First-principles data

With HSE, we obtain for Pd(Al) (12-fold site) in Fe5Al8 in I-43m (1/16 substitution) (remark: doubtful: it includes the strain energy of another functional's geometry) a substitutional energy of -1.51 eV.

With HSE, we obtain for In(Al) in Ag2ZnAlTe4 in I-4 (1/4 substitution) a substitutional energy of 0.32 eV.

Calculations on Pd(Pt) (site 1 of 3) in Zr3Pt4 in R-3 (1/16 substitution) with AM05 (remark: doubtful: it includes the strain energy of another functional's geometry) yield a substitutional energy of 0.42 eV.

Calculations on Mo(Zr) in MnFeZrSi2 in I-4m2 (1/5 substitution) with r²SCAN yield a substitutional energy of 2.67 eV.

Calculations on Sn(Ti) in CuTi2Te4 in I4_1/amd (1/8 substitution) with HSE (remark: doubtful: it includes the strain energy of another functional's geometry) yield a substitutional energy of 1.35 eV.

With HSE, we obtain for Hg(Al) (2-fold site) in FeAl5 in I4/mcm (1/40 substitution) a substitutional energy of 1.03 eV.

With r²SCAN, we obtain for Sn substituting for In in Mg5ZnIn2 in C2/m (1 in 8) a substitutional energy of 0.09 eV.

Calculations on Se substituting for P (site 2 of 2) in Ga4NP2As in Cm (1 in 8) with MACE-MPA-0 (machine-learned potential) yield a substitutional energy of -0.15 eV.

With r²SCAN, we obtain for a substitutional vanadium impurity at the Ti site in B11 TiAg (1/16 substitution) a substitutional energy of 0.73 eV.

Calculations on P(Se) (site 3 of 4) in NbSn4S6Se4 in P3m1 (1/12 substitution) with PET-OMat-S (machine-learned potential) (remark: doubtful: it includes the strain energy of another functional's geometry) yield a substitutional energy of 1.63 eV.

Calculations on Mo(Fe) in Mn3Fe2Ge3 in P6_3/mcm (1/8 substitution) with GGA-PBEsol yield a substitutional energy of 0.72 eV.

Calculations on Cu(Rh) (next to 6 Lu and 3 Sn) in LuRhSn in P31m (1/9 substitution) with HSE (remark: doubtful: it includes the strain energy of another functional's geometry) yield a substitutional energy of 1.05 eV.